{"compound": "wurtzite BeO", "space_group": "P63mc", "system": "P on Be's site", "method": "hybrid DFT (HSE06)", "nearest-neighbour P–Be distance, charge state -5 [Å]": 2.08, "displacement of P from the lattice site in charge state -5 [Å]": 0.44}